Simulation summary

At the HSE03+SOC level, the (10-10) surface of Zn3S2Te (P63mc) (3.4 Å film) shows an IP of 5.23 eV.

At the r2SCAN+D3(BJ)-ATM level, a Br_S center (site 1 of 7) in triclinic Mo2V2S7Se (P1) (1 out of 14) shows an average DOS within approximately ±0.4 eV of the Fermi level of 0.419 states/eV per atom.

At the vdW-DF2 level, monoclinic Ba2SnPbOs2O12 (C2) (remark: doubtful: it includes the strain energy of another functional's geometry) shows a ΔH_mix relative to BaPbOsO6 (P312) and BaSnOsO6 (P312) of 0.338 meV/atom.

At the LDA level, a neutral V_Si center (9-fold site) in monoclinic Zr4NiSi4 (C2/m) (supercell size: 27 atoms) (remark: doubtful: the average over energy may be far from the value at the Fermi level itself, and can even change the other way) shows an average DOS within approximately ±0.4 eV of the Fermi level of 0.596 states/eV per atom.

According to GGA-PBEsol, rhombohedral B2NP (R3m) has a mean atomic volume of 8.7 Å^3/atom.

At the LDA level, rhombohedral Cu2Cr3AsS8 (R-3m) shows an average DOS within approximately ±0.4 eV of the Fermi level of 0.407 states/eV per atom, a spin polarization ratio near the Fermi energy of 57.80 % and a largest atomic spin magnetic moment of 2.917 μ_B.

At the GGA-PBEsol level, a neutral V_Ca center in tetragonal CaPdRuGe2 (I-4m2) (relative to the pure elements, supercell of 25 atoms) shows a formation energy of 3.29 eV.

According to HSE, a Li_Zn center (9-fold site) in monoclinic Ba2Zn2Al (C2/m) (1 out of 12) (remark: doubtful: it relaxed to a cell whose proportions differ from the given one's by over 8%) has a substitution energy E_sub of 0.37 eV.

According to PET-OMAD-S (machine-learned potential), a neutral Cu_Rh center in tetragonal RhCu2In (I-4m2) (relative to the pure elements, supercell of 32 atoms) has a formation energy of 0.63 eV.

In experiments on undoped CuGaTe2 (chalcopyrite, I-42d), the band gap is 1.24 eV. According to HISS, Mn substituting for Cu in chalcopyrite CuGaTe2 (I-42d) (1 in 8) (remark: doubtful: the moment doesn't fit the electron count, so bands are partly filled on this k-mesh) has a calculated width of the largest electronic gap close to EF of 1.553 eV, a calculated energy separation between the highest filled and lowest empty states of 0.000 eV, a total magnetic moment per cell of 4.281 μ_B and a largest atomic spin magnetic moment of 4.583 μ_B.

At the r²SCAN level, Hg substituting for Ga (site 2 of 3) in Ga3AlP2Sb2 (Pmm2) (16.7% Hg) shows a calculated energy separation between the highest filled and lowest empty states of 0.000 eV.

At the LAK level, tetragonal MgAu5Bi (P4/mmm) shows an average DOS within approximately ±0.4 eV of the Fermi level of 0.347 states/eV per atom.

Measurements on undoped CdO (Fm-3m) find an optical gap of 2.5 eV (direct). At the evGW@r2SCAN level, a neutral O vacancy (site 1 of 2) in CdO (Pmmn) (24-atom cell) (remark: doubtful: the k-mesh, or the interpolation on it, may be too coarse) shows a calculated width of the largest electronic gap close to EF of 1.126 eV and a calculated energy separation between the highest filled and lowest empty states of 1.126 eV.

According to r²SCAN, MnFe2Co (Pmm2) has a mean atomic volume of 12.2 Å^3/atom.

At the GGA-PBEsol level, SrCaMg8Ge6 (I4/mmm) shows a formation energy per atom of -0.39 eV atom⁻¹.

At the r²SCAN level, a Te_Zn center in cubic zinc(II) sulfide (1 out of 16) shows a substitution energy E_sub of 4.21 eV.

When GaTe (C2/m) is measured, the ionisation energy is 4.95 eV. At the HSE06+D3 level, a 2D slab of rhombohedral GaTe (gallium(II) telluride) (R-3m) (2 monolayers) shows an IP of 5.30 eV.

At the HSE level, the (11-20) surface of Co4PdNi (P-6m2) (5.1 Å film) (remark: doubtful: it includes the strain energy of another functional's geometry) shows a surface energy γ of 1.66 J/m^2.

At the r²SCAN level, the (110) surface of tetragonal WPd8 (I4/mmm) (t_film = 17.4 Å) shows an average DOS within approximately ±0.2 eV of the Fermi level of 0.725 states/eV per atom.

At the AM05 level, a neutral Ir_Zr center in tetragonal Zr2Ir3PtSi4 (P-4m2) (supercell size: 40 atoms) shows an average DOS within approximately ±0.4 eV of the Fermi level of 0.429 states/eV per atom.

At the r²SCAN level, an Ag_Ir center in orthorhombic TaIrSi (Pnma) (12.5% Ag-doped) shows an average DOS within approximately ±0.4 eV of the Fermi level of 0.337 states/eV per atom.

According to GW (G₀W₀@r2SCAN), monoclinic In3GaAl4As8 (Pm) has a calculated band-gap energy of 1.50 eV.

According to DD-RSH-CAM, Zn substituting for Al in LiHfPtAl (F-43m) (1 in 8) (remark: doubtful) has a total magnetic moment per cell of 1 μ_B.

According to SevenNet-0 (machine-learned potential), an Ag_Cu center in Heusler TiCu2Al (1 out of 16) has a substitution energy E_sub of 0.60 eV.